Computed values

intragranular diffusion of P in bulk Rh / r²SCAN (remark: this method missed its lab check) / P_Rh–V_Rh pair migration barrier 0.75 eV / migration barrier of the P interstitial or interstitialcy 2.13 eV